First-principles data

At the DFT (r2SCAN) level, YSc₂S₃ [#164] shows a ΔE_f of -2.2 eV/atom.
At the DFT (r2SCAN) level, CaNi₂SiP [#129] shows a ΔE_f of -0.8 eV/atom.
According to DFT (r2SCAN), Ag₂AlBO₄ [#82] has a ΔE_f of -1.9 eV/atom.
At the DFT (r2SCAN) level, KCa(CO₃)F [#187] shows a ΔE_f of -2.6 eV/atom.
At the DFT (r2SCAN) level, KBBr₃ [#14] shows a ΔE_f of -1.1 eV/atom.
At the r²SCAN+rVV10 level, Ga2GeO5 [Pnnm] shows a ΔE_f of -2.0 eV/atom.
At the PBE0 level, Ba₅(BO₃)₃I [#20] shows a ΔE_f of -2.8 eV/atom.
At the DFT (r2SCAN) level, AgBr₂Cl [#11] shows a ΔE_f of -0.3 eV/atom.
At the hybrid DFT (HSE06) level, Rb₂AgVCl₆ [#87] shows a ΔE_f of -1.7 eV/atom.
According to DFT (r2SCAN), CaBePH [#156] has a ΔE_f of -0.9 eV/atom.
According to DFT (r2SCAN), Sr2H2ICl [P4mm] has a ΔE_f of -1.6 eV/atom.
According to DFT (r2SCAN), NbFeGe [#46] (spin-paired calculation) has a ΔE_f of -0.2 eV/atom.
According to r²SCAN+rVV10, ordered AuBr₀.₅Cl₁.₅ [#2] has a ΔE_f of -0.3 eV/atom.
At the DFT (r2SCAN) level, C15b CaMgNi₄ shows a ΔE_f of -0.1 eV/atom.
At the r²SCAN+rVV10 level, CaPb3Se4 [Cmmm] shows a ΔE_f of -1.1 eV/atom.
At the r²SCAN+rVV10 level, Li₂BaGeSe₄ [#121] shows a ΔE_f of -1.3 eV/atom.
According to r²SCAN+rVV10, La5Sn2Sb2 [Cmce] has a ΔE_f of -1.2 eV/atom.
At the DFT (r2SCAN) level, Ba₄AsS₂ [#63] shows a ΔE_f of -1.8 eV/atom.
According to DFT (r2SCAN), HfZr₂Rh₃ [#164] has a ΔE_f of -0.8 eV/atom.
According to DFT (r2SCAN), ZnIn₂SiAs₄ [#121] has a ΔE_f of -0.3 eV/atom.
At the DFT (r2SCAN) level, Li₂LaTa₂O₇ [#139] shows a ΔE_f of -3.0 eV/atom.
According to DFT (r2SCAN), Li₃CuV₄O₁₂ [#5] has a ΔE_f of -2.4 eV/atom.
At the DFT (r2SCAN) level, LaCu₄Si₃ [#123] shows a ΔE_f of -0.4 eV/atom.
According to DFT (r2SCAN), HfMnAl [Imma] has a ΔE_f of -0.4 eV/atom.